DFT results

At the rev-vdW-DF2 level, a sheet of N₂SI₂ [P2₁/c, no. 14] (number of layers: 2) shows a mean electron mass of 1.33 electron masses.
According to HSE06+D3, a sheet of SnS₂ [R-3m, no. 166] (number of layers: 2) has a mean electron mass of 0.35 electron masses.
According to r2SCAN, ScAg₂InO₄ [P-3m1, no. 164] has a mean electron mass of 0.40 electron masses.
According to PBEsol, RbNaPtC₆N₆ [P312, no. 149] has a mean electron mass of 2.63 electron masses.